Computed values

With DFT (PBEsol), we obtain for Na2LaTcN4 [C2, no. 5] a strong-absorption onset (α = 10 μm⁻¹) of 1.935 eV, a 589 nm reflectivity of 31.60 %, a real refractive index (589 nm) of 3.387, an absorption index k at 589 nm of 0.750, a real refractive index (193 nm) of 1.714 and an absorption index k at 193 nm of 1.812. With B3LYP, we obtain for ordered Sb2Se0.5Te2.5 [P2/m, no. 10] a strong-absorption onset (α = 10 μm⁻¹) of 1.301 eV, a 589 nm reflectivity of 62.06 %, a real refractive index (589 nm) of 6.194, an absorption index k at 589 nm of 3.681, a real refractive index (193 nm) of 0.828 and an absorption index k at 193 nm of 1.588. Calculations on PdSiSe3 [C2/m] with r2SCANh yield a strong-absorption onset (α = 10 μm⁻¹) of 2.356 eV, a 589 nm reflectivity of 30.95 %, a real refractive index (589 nm) of 3.506, an absorption index k at 589 nm of 0.086, a real refractive index (193 nm) of 2.251 and an absorption index k at 193 nm of 1.825. Calculations on SnTeO5 [C2/c, no. 15] with DFT (PBEsol) yield a strong-absorption onset (α = 10 μm⁻¹) of 2.334 eV, a 589 nm reflectivity of 18.25 %, a real refractive index (589 nm) of 2.452, an absorption index k at 589 nm of 0.286, a real refractive index (193 nm) of 2.145 and an absorption index k at 193 nm of 0.593. With SCAN+rVV10, we obtain for Mg2SbAsSe6 [R3, no. 146] a strong-absorption onset (α = 10 μm⁻¹) of 1.955 eV, a 589 nm reflectivity of 33.34 %, a real refractive index (589 nm) of 3.584, an absorption index k at 589 nm of 0.703, a real refractive index (193 nm) of 2.216 and an absorption index k at 193 nm of 1.835. With mTASK, we obtain for Sr2TeSe5 [Cmm2] a strong-absorption onset (α = 10 μm⁻¹) of 2.779 eV, a 589 nm reflectivity of 25.84 %, a real refractive index (589 nm) of 3.064, an absorption index k at 589 nm of 0.104, a real refractive index (193 nm) of 1.801 and an absorption index k at 193 nm of 1.088. With evGW0@PBEsol, we obtain for ordered AgBTe0.5Se1.5 [P1, no. 1] a strong-absorption onset (α = 10 μm⁻¹) of 2.898 eV, a 589 nm reflectivity of 27.73 %, a real refractive index (589 nm) of 3.225, an absorption index k at 589 nm of 0.003, a real refractive index (193 nm) of 2.013 and an absorption index k at 193 nm of 2.005. Calculations on ZnAg2SiS4 [Fmm2, no. 42] with DFT (PBEsol) yield a strong-absorption onset (α = 10 μm⁻¹) of 2.867 eV, a 589 nm reflectivity of 24.67 %, a real refractive index (589 nm) of 2.967, an absorption index k at 589 nm of 0.128, a real refractive index (193 nm) of 2.470 and an absorption index k at 193 nm of 1.873. With DFT (r2SCAN), we obtain for Cu2ZnTiS4 [Pmn21, no. 31] a strong-absorption onset (α = 10 μm⁻¹) of 1.599 eV, a 589 nm reflectivity of 38.29 %, a real refractive index (589 nm) of 3.457, an absorption index k at 589 nm of 1.595, a real refractive index (193 nm) of 1.784 and an absorption index k at 193 nm of 1.308. With TASK, we obtain for PdSiS3 [C2/m, no. 12] a strong-absorption onset (α = 10 μm⁻¹) of 2.291 eV, a 589 nm reflectivity of 26.92 %, a real refractive index (589 nm) of 3.147, an absorption index k at 589 nm of 0.172, a real refractive index (193 nm) of 2.221 and an absorption index k at 193 nm of 0.901. With DFT (r2SCAN), we obtain for Cd2BiSbAs2O10 [P1, no. 1] a strong-absorption onset (α = 10 μm⁻¹) of 4.216 eV, a 589 nm reflectivity of 12.76 %, a real refractive index (589 nm) of 2.111, an absorption index k at 589 nm of 0.000, a real refractive index (193 nm) of 2.073 and an absorption index k at 193 nm of 1.061. Calculations on Ag3TeSe2SF [Cm, no. 8] with M06-HF yield a strong-absorption onset (α = 10 μm⁻¹) of 7.311 eV, a 589 nm reflectivity of 10.53 %, a real refractive index (589 nm) of 1.961, an absorption index k at 589 nm of 0.000, a real refractive index (193 nm) of 2.391 and an absorption index k at 193 nm of 0.000. Calculations on K3Na3Cd3Sn2PbS12 [C2, no. 5] with hybrid DFT (HSE06) yield a strong-absorption onset (α = 10 μm⁻¹) of 2.982 eV, a 589 nm reflectivity of 15.42 %, a real refractive index (589 nm) of 2.293, an absorption index k at 589 nm of 0.000, a real refractive index (193 nm) of 2.374 and an absorption index k at 193 nm of 1.506. Calculations on LiCuAg2Cl4 [I-42m, no. 121] with r2SCAN0 yield a strong-absorption onset (α = 10 μm⁻¹) of 5.569 eV, a 589 nm reflectivity of 7.688 %, a real refractive index (589 nm) of 1.767, an absorption index k at 589 nm of 0.000, a real refractive index (193 nm) of 1.955 and an absorption index k at 193 nm of 0.171. Calculations on MgTeMoO6 [P21212, no. 18] with r2SCAN+rVV10 yield a strong-absorption onset (α = 10 μm⁻¹) of 3.433 eV, a 589 nm reflectivity of 15.85 %, a real refractive index (589 nm) of 2.323, an absorption index k at 589 nm of 0.000, a real refractive index (193 nm) of 2.340 and an absorption index k at 193 nm of 0.950. With DFT (r2SCAN), we obtain for Ca4GeS5 [I4, no. 79] a strong-absorption onset (α = 10 μm⁻¹) of 2.874 eV, a 589 nm reflectivity of 20.82 %, a real refractive index (589 nm) of 2.678, an absorption index k at 589 nm of 0.000, a real refractive index (193 nm) of 1.887 and an absorption index k at 193 nm of 1.480. With DFT-LDA, we obtain for KTaO3 (potassium tantalum oxide) [Pm-3m, no. 221] a strong-absorption onset (α = 10 μm⁻¹) of 2.936 eV, a 589 nm reflectivity of 17.81 %, a real refractive index (589 nm) of 2.461, an absorption index k at 589 nm of 0.000, a real refractive index (193 nm) of 0.716 and an absorption index k at 193 nm of 1.040. In experiments on it, the refractive index is 2.24 (cubic perovskite, single crystal, paraelectric phase). With GW (G₀W₀@HSE06), we obtain for zinc-blende BP [F-43m] a strong-absorption onset (α = 10 μm⁻¹) of 4.475 eV, a 589 nm reflectivity of 24.11 %, a real refractive index (589 nm) of 2.930, an absorption index k at 589 nm of 0.000, a real refractive index (193 nm) of 4.659 and an absorption index k at 193 nm of 1.240. When it is measured, the refractive index is 3.1 (at 589 nm). Calculations on CaAu2SiS4 [I222, no. 23] with r2SCAN0 yield a strong-absorption onset (α = 10 μm⁻¹) of 4.107 eV, a 589 nm reflectivity of 16.38 %, a real refractive index (589 nm) of 2.360, an absorption index k at 589 nm of 0.000, a real refractive index (193 nm) of 2.559 and an absorption index k at 193 nm of 1.633. With DFT (PBEsol), we obtain for Lu2Sn2O7 (lutetium stannate) [Fd-3m, no. 227] a strong-absorption onset (α = 10 μm⁻¹) of 4.314 eV, a 589 nm reflectivity of 14.29 %, a real refractive index (589 nm) of 2.216, an absorption index k at 589 nm of 0.000, a real refractive index (193 nm) of 2.855 and an absorption index k at 193 nm of 1.087. Calculations on InGaS3 [Cmc21, no. 36] with r2SCAN+D3(BJ) yield a strong-absorption onset (α = 10 μm⁻¹) of 3.237 eV, a 589 nm reflectivity of 21.67 %, a real refractive index (589 nm) of 2.742, an absorption index k at 589 nm of 0.000, a real refractive index (193 nm) of 2.662 and an absorption index k at 193 nm of 2.052. With CAM-B3LYP, we obtain for CsHg2TlTe4 [I222] a strong-absorption onset (α = 10 μm⁻¹) of 4.593 eV, a 589 nm reflectivity of 15.67 %, a real refractive index (589 nm) of 2.311, an absorption index k at 589 nm of 0.000, a real refractive index (193 nm) of 2.534 and an absorption index k at 193 nm of 1.480. Calculations on LaCuS2 [R-3m, no. 166] with DFT (r2SCAN) yield a strong-absorption onset (α = 10 μm⁻¹) of 2.829 eV, a 589 nm reflectivity of 18.68 %, a real refractive index (589 nm) of 2.523, an absorption index k at 589 nm of 0.000, a real refractive index (193 nm) of 2.070 and an absorption index k at 193 nm of 1.492. With DFT (r2SCAN), we obtain for SrCaZr2O6 [Pmn21] a strong-absorption onset (α = 10 μm⁻¹) of 4.854 eV, a 589 nm reflectivity of 12.77 %, a real refractive index (589 nm) of 2.112, an absorption index k at 589 nm of 0.000, a real refractive index (193 nm) of 2.459 and an absorption index k at 193 nm of 1.107.